Simulation summary

HSE gives Mg2Cd2S3Te (Cmmm) an incompressibility of 71 GPa.
r²SCAN gives V2MoRh (P4/mmm) a density of 9.007 g/cc, an average nearest-neighbour interatomic distance of 2.621 Å, an a-axis lattice constant of 4.247 Å, a cell length c of 3.074 Å and an average Rh-site bond length (8 nearest neighbors) of 2.621 Å.
rVV10 gives Pt2Si2S3O3 (Cm) a calculated Eg of 1.09 eV.
In experiments on SnSe2 (P-3m1), the band gap is 1.0 eV (n-type). GAM gives 1T-SnSe2 (P-3m1) (+1.5% uniaxial strain along [1-100]) a calculated Eg of 0.69 eV.
HSE predicts that Na2NiSnTe4 (I-4) has an E_f of -0.52 eV atom⁻¹.
SevenNet-l3i5 (machine-learned potential) predicts that Mn2As3P5 (P1) has an average volume per atom of 16.2 Å^3/atom.
rVV10 gives AlInO2Cl2 (Pmm2) a me* of 0.37 m0.
GGA-PBEsol gives HfIrRhNi (Pmmm) a ρ(300 K) of 13.9 μΩ·cm.
LDA gives Pb2GeO4 (P1) a direction-averaged hole mass mh (harmonic mean) of 1.262 m0.
optB88-vdW predicts that SrPdAg4 (P-6m2) has a DOS within ~0.2 eV of EF of 0.277 states/eV per atom.
HSE gives LaHgHfAs3 (P21/m) an average volume per atom of 23.4 Å^3/atom.
MVS gives Zn2AlBiO6 (R3) (biaxial ε∥ = -2%, (11-20) plane) a calculated Eg of 1.84 eV.
r²SCAN gives WNbS2Se2 (P-6m2) a DOS within ~0.2 eV of EF of 0.436 states/eV per atom.
WC predicts that Ta4AuC2S (P-6m2) has a DOS within ~0.2 eV of EF of 0.332 states/eV per atom.
PET-OMat-S (machine-learned potential) gives ScRuRhGa (F-43m) (remark: without LO-TO splitting) a highest Γ-point phonon frequency of 235 cm⁻¹.
PET-OMat-S (machine-learned potential) predicts that BaIr2Cu (R3m) has an average volume per atom of 23.3 Å^3/atom.
PET-MAD-S 1.6 (machine-learned potential) predicts that CaPdGaGe (R3m) has an average volume per atom of 20.7 Å^3/atom.
r²SCAN gives ScGa4AlN6 (P3m1) a low-frequency dielectric constant of 10.3.
rVV10 predicts that SiGeS4 (P21) has a polycrystalline shear modulus in the Voigt-Reuss-Hill approximation of 9.59 GPa, a VRH Young's modulus of 24.69 GPa, a highest Gamma-point phonon wavenumber of the calculated cell of 535.1 cm⁻¹, a mixing enthalpy with respect to P21/c SiS2 and P21/c GeS2 of 0.306 meV atom⁻¹ and a Poisson's ratio from the Hill-averaged bulk and shear moduli of 0.287.
SevenNet-0 (machine-learned potential) gives Ti2NbMoAl4 (Pmmm) (remark: doubtful: it relaxed to a cell whose proportions differ from the given one's by over 8%) a wavenumber of the lowest-lying optical phonon at the Brillouin zone centre (negative if imaginary) of 35.51 cm⁻¹.
r²SCAN+D3(BJ) gives AlInSSe2 (Cc) a me* of 0.24 m0.
r²SCAN gives Ta3Ga2B2 (Immm) (remark: doubtful) a mean nearest-neighbour (NN) distance of gallium for a coordination number of 2 of 2.149 Å.
GGA-PBEsol gives CdZn4Se4Te (Cm) a transverse wave speed cT in a polycrystalline solid of 2.100 km s⁻¹ and a Debye temperature ΘD from the average sound velocity of 241.0 K.
HSE06+D3 predicts that GeH3Cl (Cmc21) (under 1.5 GPa) has an a-axis lattice constant of 6.805 Å, a b of 5.323 Å, a cell length c of 8.043 Å, a density of 2.533 g/cc, an average nearest-neighbour interatomic distance of 1.649 Å and a distance from hydrogen to the closest atom in its first coordination shell of 1.510 Å.